Relaxed structures from a DFT study of gaseous Co(OAc)3; name: tris(acetato)cobalt

They can include metastable forms and fragments. An ion may have rearranged or come apart. Learned potentials proposed many of the starting structures.

The neutral form of Co(OAc)3 (6 C, 1 Co, 9 H and 6 O atoms, singlet), relaxed in ωB97X-D3(BJ):
22
pbc="F F F"
Co -0.026 -0.007 0.004
O 1.36 -1.048 -0.813
C 1.454 -0.145 -1.706
C 2.465 -0.214 -2.805
O 0.651 0.835 -1.579
H 2.659 -1.26 -3.073
H 3.402 0.233 -2.437
H 2.119 0.359 -3.675
O 1.184 0.69 1.317
C 0.714 -0.16 2.141
C 1.232 -0.287 3.537
O -0.206 -0.913 1.684
H 2.066 -1.007 3.53
H 1.608 0.681 3.891
H 0.445 -0.671 4.2
O -1.574 1.07 0.344
C -2.231 0.292 -0.421
C -3.677 0.509 -0.733
O -1.566 -0.67 -0.925
H -4.181 -0.457 -0.87
H -3.744 1.073 -1.676
H -4.155 1.093 0.064

The cation of Co(OAc)3 (6 C, 1 Co, 9 H and 6 O atoms, charge +1, doublet), relaxed in ωB97X-D3(BJ):
22
pbc="F F F"
Co -0.02 -0.005 0.005
O 1.359 -1.012 -0.76
C 1.456 -0.144 -1.701
C 2.447 -0.218 -2.796
O 0.609 0.809 -1.559
H 2.664 -1.268 -3.036
H 3.376 0.259 -2.44
H 2.082 0.329 -3.675
O 1.187 0.661 1.271
C 0.71 -0.155 2.139
C 1.212 -0.275 3.525
O -0.235 -0.872 1.65
H 2.027 -1.018 3.524
H 1.615 0.689 3.863
H 0.411 -0.631 4.187
O -1.536 1.029 0.37
C -2.22 0.288 -0.423
C -3.651 0.498 -0.729
O -1.503 -0.643 -0.94
H -4.135 -0.468 -0.928
H -3.713 1.115 -1.641
H -4.14 1.031 0.096

The anion of Co(OAc)3 (6 C, 1 Co, 9 H and 6 O atoms, charge -1, quartet), relaxed in ωB97X-D3(BJ):
22
pbc="F F F"
Co -0.034 -0.01 0.005
O 1.547 -1.08 -0.997
C 1.589 -0.153 -1.857
C 2.624 -0.221 -2.967
O 0.81 0.84 -1.795
H 2.836 -1.266 -3.232
H 3.556 0.237 -2.598
H 2.285 0.343 -3.848
O 1.296 0.677 1.563
C 0.778 -0.18 2.335
C 1.31 -0.319 3.751
O -0.15 -0.944 1.946
H 2.141 -1.043 3.74
H 1.698 0.644 4.114
H 0.529 -0.7 4.423
O -1.851 1.121 0.324
C -2.44 0.324 -0.46
C -3.908 0.546 -0.786
O -1.829 -0.64 -1.005
H -4.413 -0.417 -0.951
H -3.971 1.129 -1.719
H -4.403 1.112 0.015
